With r²SCAN, we obtain for CuSi2P3 in Cc a me* at 35° from the (100) plane normal of 0.18 m₀, an electron effective mass along b of 0.47 m₀ and an electron m* at 35° relative to the c axis of 4.8 m₀.
With r²SCAN, we obtain for Ac2ZnRhO6 in P2_1/c an effective mass of electrons at an angle of 15° to the crystallographic a axis of 4.9 m₀ and an electron mass 15° off the ab-plane normal of 14 m₀.